monoclinic Hf13N12Te12 (001) surface [P2/m] by DFT (r2SCAN) → surface energy per unit area 0.35 J/m2
KCu6O8 [C2/m], (021) surface by r²SCAN+U+rVV10 → surface energy per unit area 0.57 J/m2
tetragonal SrZn11 (321) surface [I41/amd] by DFT (r2SCAN) → surface energy per unit area 1.10 J/m2
Cs2MgCd2Te4 [Ibam], (123) surface by r²SCAN+rVV10 → surface energy per unit area 0.33 J/m2
K2As3 [Fddd], (101) surface by DFT (r2SCAN) → surface energy per unit area 0.18 J/m2
monoclinic La3Tm2Ru2 (111) surface [C2/c] by DFT (r2SCAN) → surface energy per unit area 0.89 J/m2
orthorhombic TaNiB2 (210) surface [Pnma], spin-restricted by DFT (r2SCAN) → surface energy per unit area 2.83 J/m2
cubic antiperovskite Ca3PbO (110) surface by DFT (r2SCAN) (remark: may be polar) → surface energy per unit area 1.33 J/m2
Cs2SnTe3 [P-1], (110) surface by DFT (r2SCAN) → surface energy per unit area 0.10 J/m2
orthorhombic Pb2Ta2O7 (011) surface [Ima2] by r²SCAN+rVV10 → surface energy per unit area 1.16 J/m2
tetragonal BAs (001) surface [P42/mnm] by DFT (r2SCAN) → surface energy per unit area 1.13 J/m2
tetragonal Pd4Pt2Au3Bi (116) surface [I4/mmm] by r²SCAN+rVV10 → surface energy per unit area 1.55 J/m2
tetragonal Mg6Zn5In2Sb2O18F2 (110) surface [I-4] by DFT (r2SCAN) → surface energy per unit area 1.39 J/m2
trigonal Fr2Au (01-13) surface [P-3m1] by r²SCAN+rVV10 → surface energy per unit area 0.14 J/m2
rhombohedral Ca2Ge3O8 (10-11) surface [R-3c] by DFT (r2SCAN) → surface energy per unit area 1.17 J/m2
monoclinic LaNiZn (001) surface [C2/m], spin-restricted by DFT (r2SCAN) → surface energy per unit area 0.81 J/m2